Calculated properties

DFT-r2SCAN predicts that Co9MnWV (space group No. 160) has a net magnetic moment μ of 1.1 μB per atom.
DFT-r2SCAN predicts that Sn2InFe3 (space group No. 191) has an abs(m_spin) on Fe (SOC) of 2.53 Bohr magnetons.
DFT-r2SCAN predicts that W2NbSi6 (space group No. 21) has a cell volume per atom of 14 Å^3/atom.
r2SCAN+rVV10 shifted to the HSE06 gap gives ICl3 (space group No. 2) a refractive index extrapolated to infinite wavelength of 2.22, a high-frequency relative permittivity of 4.94, an index of refraction n for 589 nm light of 2.37, a long-wavelength birefringence of 0.841, a Δn(589 nm) of 1.012 and a direct absorption edge (α = 1 μm⁻¹) of 3.18 eV.
DFT-r2SCAN predicts that Al2PtY (space group No. 63) has an ε2 at 3 eV excluding the intraband (Drude) term of 11 and an ε2 at 5 eV excluding the intraband (Drude) term of 9.4.
DFT-r2SCAN gives IrCo2Ta (space group No. 123) a Fermi-level DOS including spin-orbit effects of 0.57 per eV per atom and a cohesive energy Ec including the spin-orbit interaction of 6.11 eV per atom.
DFT-HSE06 predicts that CrPS3 (space group No. 62) has a calculated band gap Eg of 1.4 eV.
DFT-r2SCAN predicts that SmNiGa (space group Pnma) has an unscreened plasma energy of the conduction electrons of 3.14 eV, a minimum principal-axis bare plasma energy ħω_p,min of 2.89 eV, a position of the lowest plasmon resonance of 13.98 eV, a −ε′/ε″ (633 nm) of 0.03, a solar absorptance of an opaque sample of 41 % and a fraction of daylight transmitted by a 10-nm-thick film of 27 %.
DFT-r2SCAN predicts that Sr3PtAg3 (space group C2/m) has a 5d-projected electron count per Pt site in the occupied bands of 9.5, a centre of gravity of the occupied Pt 5d states with respect to the Fermi energy of -2.45 eV, a 4d-projected electron count per Ag site in the occupied bands of 9.9 and a centre of gravity of the occupied Ag 4d states with respect to the Fermi energy of -5.00 eV.
r2SCAN+rVV10 gives MnLaBa2Se5 (space group No. 36) a first-neighbor distance r(Mn–Se) of 2.38 Å, a first-neighbor distance r(La–Se) of 2.87 Å and a first-neighbor distance r(Ba–Se) of 3.23 Å.
r2SCAN+U+rVV10 gives FeMnCsCl6 (space group No. 149) a 3p-projected electron count per Cl site in the occupied bands of 5.6 and a chlorine 3p band centre (filled states only, valence band top at zero) of -2.30 eV.
DFT-r2SCAN gives InAgTl2F6 (space group No. 225) a heat of formation of -2.1 eV per atom.